DFT results

formula	case	method	MeCp-Zr-O angle [degrees]
gaseous Zr(MeCp)2Me(OMe)⁺	doublet, cation of: methoxo(methyl)bis(methylcyclopentadienyl)zirconium	ωB97X-D3(BJ)	110